Simulation summary

- Ga6AlInAs7Sb in Cm, -1.5% uniaxial strain along [001]: LAK hole eff. mass (directional harmonic avg.) 0.195 m_0
- wurtzite CdTe, +1.6% biaxial strain in the (10-10) plane, other dimensions held: GLLB-SC hole eff. mass (directional harmonic avg.) 0.235 m_0; vs measured: unstrained CdTe (F-43m): hole mass = 0.72 m_e
- AgAlSiTe4 in I-4, +2.4% uniaxial strain along [001]: LAK (remark: doubtful) hole eff. mass (directional harmonic avg.) 0.388 m_0
- Nb2Co2SiGe in P-4m2, -2.4% uniaxial strain along [001]: PBEsol hole eff. mass (directional harmonic avg.) 0.574 m_0, strain energy per atom 7.879 meV per atom, σ (uniaxial, tension positive) -7.262 GPa
- ordered Al$_{0.5}$Ga$_{0.5}$VO$_4$ in No. 8, on the lattice of AlGaNb2O8: r2SCAN (remark: doubtful: two programs disagree under PBEsol) hole eff. mass (directional harmonic avg.) 2.717 m_0
- ordered Cs$_2$AuAs$_{0.5}$P$_{0.5}$ in No. 38, -1.6% uniaxial strain along [100]: GLLB-SC hole eff. mass (directional harmonic avg.) 1.214 m_0
- Ti$_2$MgSrN$_4$ in No. 99: r2SCAN hole eff. mass (directional harmonic avg.) 0.452 m_0
- CH3F2NOS in P-1, at 2 GPa: mBEEF (remark: doubtful) hole eff. mass (directional harmonic avg.) 5.455 m_0